{"formula": "Rb2KNaPb4Sb4", "sg": "Cm", "xc": "LDA", "remark": "doubtful: it includes the strain energy of another functional's geometry", "energy relative to the composition-weighted average of RbKPb₂Sb₂ and RbNaPb₂Sb₂ in their P3m1 forms [meV per atom]": 2.794}